Calculated properties

1. gaseous HfCl3, name: hafnium trichloride: ωB97X-D3(BJ) harmonic normal-mode frequency no. 1 of 6 counted from the lowest 51 cm⁻¹, harmonic normal-mode frequency no. 2 of 6 counted from the lowest 86 cm⁻¹, harmonic normal-mode frequency no. 3 of 6 counted from the lowest 87 cm⁻¹, harmonic normal-mode frequency no. 4 of 6 counted from the lowest 375 cm⁻¹, harmonic normal-mode frequency no. 5 of 6 counted from the lowest 396 cm⁻¹, harmonic normal-mode frequency no. 6 of 6 counted from the lowest 396 cm⁻¹
2. SiH$_3$ on an a-HfO$_2$ surface with an OH density of 6.7 nm⁻², molecularly adsorbed at 0.84 per nm²: rev-vdW-DF2//r2SCAN+rVV10 (remark: not checked against measurements; one small patch, and a learned potential made the glass) adsorption energy, negative when adsorption is favourable -0.82 eV